First-principles data

r²SCAN run on MnTa₅ (001) in P4/mmm, no. 123, top layer a half layer of Mn, then Ta finished: outward relaxation of surface Mn atoms relative to the slab center = -0.34 Å
r²SCAN run on Ho₃PrS₆ (001) in P2₁/m, no. 11, top layer S, then HoS finished: outward relaxation of surface S atoms relative to the slab center = 0.10 Å
r²SCAN run on MgCaLiSiN₃ (112̄) in C2/m, no. 12, top layer Li, then MgSiN finished: outward relaxation of surface Li atoms relative to the slab center = -0.09 Å
r²SCAN run on Zr₅HfN₃ (110) in Cmmm, no. 65, top layer a half layer of N, then Hf finished: outward relaxation of surface N atoms relative to the slab center = -0.58 Å
r²SCAN run on Zr2Ta3Ir in P63/mmc, (10-10) surface, ending in half a plane of Ir over 2 Ta finished: outward relaxation of surface Ir atoms relative to the slab center = -0.50 Å
r²SCAN run on PdSr₂O₃ (001) in Immm, no. 71, top layer O, then Sr finished: outward relaxation of surface O atoms relative to the slab center = -0.01 Å
r2SCAN+rVV10 run on GaAuMg₂Se₄ (001) in I4̄2m, no. 121, top layer a half layer of Mg, then 2 Se finished: outward relaxation of surface Mg atoms relative to the slab center = -2.20 Å
r²SCAN run on CrFeP in Pnma, (001) surface, ending in Cr over P finished: outward relaxation of surface Cr atoms relative to the slab center = -0.03 Å
r²SCAN run on K₂InCl₅·H₂O (210) in Pnma, no. 62, top layer H, then KClO finished: outward relaxation of surface H atoms relative to the slab center = 0.15 Å
r2SCAN+U run on rhombohedral FeLaO₃ (101̄4), top layer O, then LaFeO finished: outward relaxation of surface O atoms relative to the slab center = -0.25 Å
r2SCAN+rVV10 run on Eu₄OBr₆ (101̄0) in P6₃mc, no. 186, top layer Br, then 2 Br finished: outward relaxation of surface Br atoms relative to the slab center = 0.09 Å
r²SCAN run on Ni₄Fe (110) in I4/m, no. 87, top layer Ni, then Ni and Fe finished: outward relaxation of surface Ni atoms relative to the slab center = -0.13 Å
r²SCAN run on Ni2Pt in C2/m, (100) surface, ending in half a plane of Ni over NiPt finished: outward relaxation of surface Ni atoms relative to the slab center = -0.19 Å
r2SCAN+U run on Na₂Ni(SO₄)₂·4H₂O (001) in P2₁/c, no. 14, top layer O, then H finished: outward relaxation of surface O atoms relative to the slab center = -0.17 Å
r²SCAN run on Cd₂SiP₄O₁₄ (100) in C2/c, no. 15, top layer Cd, then O finished: outward relaxation of surface Cd atoms relative to the slab center = -0.90 Å
r²SCAN run on RuNiY₂ (102) in P4/mmm, no. 123, top layer RuNiY2, then RuNiY2 finished: outward relaxation of surface Ru atoms relative to the slab center = -0.23 Å, outward relaxation of surface Ni atoms relative to the slab center = -0.28 Å
r2SCAN+rVV10 run on Ba₂OTe (001) in P4/nmm, no. 129, top layer Ba, then Te finished: outward relaxation of surface Ba atoms relative to the slab center = -0.04 Å
r²SCAN run on CuDySi (101̄2) in P6₃/mmc, no. 194, top layer CuSi, then 2 Dy finished: outward relaxation of surface Cu atoms relative to the slab center = -0.80 Å, outward relaxation of surface Si atoms relative to the slab center = -0.34 Å
r²SCAN run on Na2Si2O5 in P21/c, (001) surface, ending in Na over NaO finished: outward relaxation of surface Na atoms relative to the slab center = -0.14 Å
r2SCAN+U run on MoZrScO₆ (100) in P4₂nm, no. 102, top layer O, then 2 O finished: outward relaxation of surface O atoms relative to the slab center = 0.00 Å
r2SCAN+rVV10 run on W₃Te₂Se₄ (0001) in P6̄m2, no. 187, top layer Se, then W, Se and Te finished: outward relaxation of surface Se atoms relative to the slab center = 0.00 Å
r²SCAN run on SnInAu₂Ba (112) in P4/nmm, no. 129, top layer AuIn, then Ba₂Au₂Sn₂ finished: outward relaxation of surface Au atoms relative to the slab center = -0.62 Å, outward relaxation of surface In atoms relative to the slab center = -0.02 Å
r²SCAN run on AgTeO2(NO3) in Pbcn, (110) surface, ending in Ag over 2 O finished: outward relaxation of surface Ag atoms relative to the slab center = -0.14 Å
r2SCAN+rVV10 run on HoNa₃Cl₆ (101̄) in P2₁/c, no. 14, top layer Cl, then Cl and Cl finished: outward relaxation of surface Cl atoms relative to the slab center = 0.09 Å